Simulation summary

orthorhombic strontium orthogermanate in Ama2, -3% biaxial strain in the (010) plane by r2SCAN => total energy per atom referenced to zero strain 8.990 meV atom⁻¹, average in-plane stress (σ_xx + σ_yy)/2 (tensile > 0) -3.086 GPa
hexagonal BiTeF in P63mc, +1% biaxial strain in the (0001) plane by r2SCAN => total energy per atom referenced to zero strain 1.411 meV atom⁻¹, average in-plane stress (σ_xx + σ_yy)/2 (tensile > 0) 0.796 GPa
cubic PdAl2 in Fm-3m, +3.6% biaxial strain in the (001) plane, other dimensions held by MEAM (force field) => total energy per atom referenced to zero strain 25.23 meV atom⁻¹, average in-plane stress (σ_xx + σ_yy)/2 (tensile > 0) 6.548 GPa
wurtzite GaN in P63mc, +2.25% shear strain between [1-100] and [11-20] by LDA => total energy per atom referenced to zero strain 1.938 meV atom⁻¹, shear stress σ_s 2.474 GPa
2H-SiC in P63mc, +1.5% biaxial strain in the (11-20) plane by r2SCAN => total energy per atom referenced to zero strain 8.189 meV atom⁻¹, average in-plane stress (σ_xx + σ_yy)/2 (tensile > 0) 8.349 GPa
orthorhombic silver dicyanamide in Pnma, -3% uniaxial strain along [001], other dimensions held by PBEsol => total energy per atom referenced to zero strain 0.576 meV atom⁻¹, stress along the uniaxial loading direction (positive for tension) -0.391 GPa
tetragonal Zn3S2Te in I-4m2, -0.5% uniaxial strain along [001] by LDA => total energy per atom referenced to zero strain 0.087 meV atom⁻¹, stress along the uniaxial loading direction (positive for tension) -0.260 GPa
Ti3Si4C7 in R3m, +2% biaxial strain in the (10-10) plane, other dimensions held by BEEF-vdW => total energy per atom referenced to zero strain 12.53 meV atom⁻¹, average in-plane stress (σ_xx + σ_yy)/2 (tensile > 0) 8.379 GPa